Crystal; Space group; Case; Method; Remark; Result
diamond cubic Si; -; nitrogen–oxygen defect pair (N_Si–O_i), charge +1, Cs symmetry, local vibrational mode: the 2nd highest of 3; r²SCAN; -; "isotope shift of the harmonic wavenumber (¹⁸O in place of ¹⁶O at the defect's O) -3.4 cm-1; isotope shift of the harmonic wavenumber (¹⁵N in place of ¹⁴N at the defect's N) -2.7 cm-1"
C2H5 on Cu(111); -; 0.9 nm² cell; rev-vdW-DF2; -; "work function (4.4 per nm²) 4.00 eV; mean Bader charge per adsorbate (4.4 per nm²) -0.28 e; work function (5.5 per nm²) 4.00 eV; mean Bader charge per adsorbate (5.5 per nm²) -0.28 e; work function (6.7 per nm²) 3.95 eV; mean Bader charge per adsorbate (6.7 per nm²) -0.28 e"
aqueous cleavage of the Si-O bond of Si(OSiH3)2(CH3)-OSiH3 (a cluster model of a low-k organosilicate) by NH2OH (by its O); -; 3 further explicit waters, etchant at 1 mol/L, associative path; ωB97M-V/SMD//B3LYP-D4; this method missed its lab check; "electronic energy of the reactant complex relative to the separated reactants -33.5 kJ/mol; electronic energy of the first transition state relative to the separated reactants (Si-O forms) -9.5 kJ/mol; electronic energy of the intermediate relative to the separated reactants (adduct) -25.8 kJ/mol; electronic energy of the second transition state relative to the separated reactants (Si-O breaks and H transfer) 33.1 kJ/mol; electronic energy of the product complex relative to the separated reactants -11.0 kJ/mol"
amorphous In-Ga-Zn-O (In:Ga:Zn = 3:1:1); -; "In atom (bonded to 6 O; 3.44 Å from the defect) at an O vacancy (charge +2; the missing O was bonded to 2 In and 1 Ga; nearest metals Ga at 1.9 Å, In at 2.2 Å, In at 2.2 Å, In at 3.4 Å and In at 3.8 Å)"; LAK on r²SCAN geometries; "such values missed their lab check, which had only other elements; a learned potential made the glass; includes a lasting rearrangement of the glass"; quadrupole coupling C_Q of ¹¹⁵In -195 MHz
the aqueous oxidation of the Ge-Ge bond of GeH(GeH3)2-GeH3 (a cluster model of germanium) by H2O2; -; 3 further explicit waters, etchant at 1 mol/L, one-step oxidation; ωB97M-V/C-PCM//B3LYP-D4; "this method missed its lab check; probably too high, as this functional overestimates saddles with a long O-O bond"; Gibbs energy of the transition state relative to the separated reactants (2 Ge-O bonds form, Ge-Ge breaks, O-O breaks and 4 H transfers, 25 °C) 180.0 kJ/mol
gas-phase reaction Zn(NMe2)2 + H2S → Zn(NMe2)(SH) + HNMe2; -; -; ωB97M(2)//PBE0-D3(BJ); not checked against measurements; reaction enthalpy at 298 K -78.8 kJ/mol
InGaZnO4; P2/m; oxygen–zinc divacancy (VO–VZn), Ga and Zn ordered in rows, charge +1, spin 1/2, on the O site with 2 Ga and 2 Zn at a mean 1.99 Å, about C1 symmetry, nucleus: O with 2 Ga at 1.84 Å and 1 Zn at 2.20 Å, 3.01 Å from the atom with the most spin; r²SCAN on HSE06 geometries; in a test radical the isotropic part was over 25% off the all-electron value; "isotropic ¹⁷O hyperfine coupling a -12.7 MHz; axial ¹⁷O hyperfine coupling b (A∥ = a + 2b) -17.1 MHz"
4H-SiC; -; boron–oxygen defect pair (BC–OC), in its lowest form at each charge; HSE; "its two charges lie on unlike sites or axes; not checked against measurements"; "transition level above the valence band top at a hydrostatic volume change of -1.5% (0/-1) 2.608 eV; transition level above the valence band top at a hydrostatic volume change of +1.5% (0/-1) 2.551 eV; transition level above the valence band top at +2% biaxial strain in the (001) plane (0/-1) 2.612 eV; transition level above the valence band top at -1% strain under uniaxial stress along [100] in the most favourable orientation (0/-1) 2.405 eV; transition level above the valence band top at +1% strain under uniaxial stress along [100] in the most favourable orientation (0/-1) 2.537 eV"
amorphous In2O3; -; "In atom (with a share of the trapped electrons; neighbours O at 2.07, 2.18, 2.21 and 2.30 Å; nearest metal In at 2.97 Å; 4.66 Å from the defect) at interstitial H (charge -1; as a hydroxyl; nearest metals In at 2.4 Å, In at 2.5 Å, In at 2.6 Å, In at 2.8 Å and In at 3.1 Å)"; LAK ΔSCF on r²SCAN geometries; "not checked against measurements; a learned potential made the glass; the structure isn't a minimum in HSE06; metals trap two of the electrons, and in HSE06 such forms are almost never as stable as charge +1; includes a lasting rearrangement of the glass; without the cell's charged background, about 0.2 eV higher per unit of positive charge"; core-level In 3d binding-energy shift (relative to its element's mean in the defect-free film) -0.13 eV
tetragonal (P42/nmc) HfO2 with Gd on 6.25% of the cation sites and compensating vacancies on 1.56% of the O sites; -; clamped to the polar phase's (001) plane at +1% biaxial strain, in its own lowest orientation, one quasi-random Hf30Gd2O63 cell; GGA-PBEsol; "not checked against measurements; the tetragonal cell is distorted, and is tetragonal only on average"; mean optical permittivity 4.84
β-Si3N4; P63/m; interstitial Ta, charge +3, spin 1, about S6 symmetry, nucleus: Si with 4 N at 1.73 to 1.75 Å, 5.77 Å from the atom with the most spin, mean of 6 alike; HSE; the isotropic part lacks core polarization; "principal ²⁹Si hyperfine value (smallest in size) -0.25 MHz; principal ²⁹Si hyperfine value (middle in size) -0.29 MHz; principal ²⁹Si hyperfine value (largest in size) -0.57 MHz"
amorphous In-Ga-Zn oxide (In:Ga:Zn = 5:1:3); -; "Zn atom (bonded to 3 O and 1 H; to 4 O without the defect; 1.77 Å from the defect) at an O vacancy holding one H (charge +1; as H on metal; the missing O was bonded to 1 Ga and 2 Zn; nearest metals Ga at 1.9 Å, Zn at 2.0 Å, Zn at 2.3 Å, In at 3.0 Å and Ga at 3.4 Å)"; LAK on r²SCAN geometries; "such values missed their lab check; a learned potential made the glass; the sign means little, as η is near 1"; quadrupole coupling C_Q of ⁶⁷Zn 18.4 MHz